DFT results

[LDA] ordered Zr0.5Ti0.5Te2, ultrathin sheet, in-plane ε_xx = ε_yy = -3%: calculated E_g = 0.00 eV
[HSE] ordered GaAs0.5Sb0.5 (P-4m2), using the In2AsSb cell parameters: calculated E_g = 0.00 eV; vs experiment: unstrained GaAs0.5Sb0.5 (alloy, F-43m): band gap = 0.81 eV
[r2SCAN+SOC] CdCu3O4 (Pm): calculated E_g = 0.00 eV
[optB88-vdW] MoSnSe4 (P-6m2), using the MoReSe4 cell parameters: calculated E_g = 0.00 eV
[GGA-PBE] ordered Sn0.5Si0.5O2 (R-3m), P = 8 GPa: calculated E_g = 1.80 eV
[optB86b-vdW] Ru2Ni (P4/nmm): calculated E_g = 0.00 eV
[r²SCAN] Sc2InGaO6 (P-3m1), under biaxial strain of +1% in the (0001) plane: calculated E_g = 2.58 eV
[r²SCAN] TaMoCN (P3m1): calculated E_g = 0.00 eV
[GGA-PBEsol] InBAsSb (Pmm2), P = 1.5 GPa: calculated E_g = 0.00 eV
[PBE0@PBE] MoSSe, ultrathin sheet, in-plane ε_xx = ε_yy = +1%: calculated E_g = 2.60 eV
[PBE0@PBE] cubic SZO: calculated E_g = 5.94 eV
[HSE06@PBE] BaSrZr2O6 (Amm2), +1% uniaxial strain along [001], other dimensions held: calculated E_g = 5.14 eV
[GGA-PBEsol] MoReS3Se, sheet, -1% biaxial strain in its plane: calculated E_g = 0.00 eV
[LDA] Mg2Cd3STe4 (Cm): calculated E_g = 0.99 eV
[HSE] LaSiGeTaO8 (I-4m2): calculated E_g = 4.62 eV
[GGA-PBEsol] ordered Mg0.5Zn0.5O (P-4m2), +1% equibiaxial strain in (001), other strain components zero: calculated E_g = 1.76 eV; vs experiment: Mg0.5Zn0.5O (alloy): band gap = 4.5 eV (film)
[GGA-PBE] CdB2CGe (Pmn21): calculated E_g = 0.00 eV
[GGA-PBE] GeSi2 (C2/c): calculated E_g = 0.41 eV
[vdW-DF-cx] Zr5Al2C3 (R-3m), under biaxial strain of -4.5% in the (0001) plane: calculated E_g = 0.00 eV
[LDA] FeCoMnNi (P4mm): calculated E_g = 0.00 eV
[GW (G₀W₀@PBE)] rutile SnO2 (P42/mnm): calculated E_g = 2.40 eV; vs experiment: band gap = 3.7 eV (n-type)
[GGA-PBEsol] GeHf2O6 (C222), P = 2 GPa: calculated E_g = 4.49 eV
[r²SCAN] cubic Laves phase YIr2, -1.5% equibiaxial strain in (001), other strain components zero: calculated E_g = 0.00 eV; vs experiment: unstrained YIr2 (Fd-3m): band gap = 0 eV (a metal, no gap)
[GGA-PBE] In3Sc3B2N8 (P3m1): calculated E_g = 0.40 eV
[GGA-PBE] W2MoO9 (Cmmm), -1.2% uniaxial strain along [010]: calculated E_g = 0.20 eV
[PW91] TaWCo4 (F-43m), NM calculation: calculated E_g = 0.00 eV
[PBE0@PBE] carbon (R-3): calculated E_g = 5.30 eV; vs experiment: C (diamond, Fd-3m): band gap = 5.6 eV (0 K)
[HSE06@PBE] ordered PbS0.875Se0.125 (Fmm2): calculated E_g = 1.51 eV
[PBE0] CuAgCl2 (P-4m2), P = 3 GPa: calculated E_g = 2.75 eV
[rev-vdW-DF2] SnMgSTe (R3m), under biaxial strain of -0.5% in the (0001) plane: calculated E_g = 0.15 eV
[GGA-PBEsol] Cs2PdC2 (P-3m1): calculated E_g = 1.60 eV
[r²SCAN] HfZrSe4 (P-3m1), +2% biaxial strain in the (0001) plane, other dimensions held: calculated E_g = 0.54 eV